Computed values

When the initial uptake of bis(ethylcyclopentadienyl)ruthenium after the inhibitor acetic acid (100 Pa; a layer with a one-molecule gap in each cell wherever it stays, which leaves SiOCH with none) on Cu2O(100) with 5.6 bridging OH per nm² (a model of copper's native oxide) versus methylated amorphous SiO2 (a model of SiOCH), with 2.8 Si-CH3 and 1.4 OH per nm² (precursor at 10 Pa) is calculated with transition-state theory on optB88-vdW//r2SCAN+rVV10 (no better than guessing on published processes) (remark: r2SCAN+rVV10 missed its lab check on sticking probabilities; first steps on ideal surfaces, not a film's selectivity; one patch of a glass that a learned potential made; the slab may have a lower form; this approach missed its lab check on selectivity; uptake on SiOCH may be too high; uptake on oxidised Cu may be too low), the log10 of the uptake rate on oxidised Cu over that on SiOCH at 250 °C is -0.9 and the log10 of the uptake rate on oxidised Cu over that on SiOCH at 350 °C is -1.4.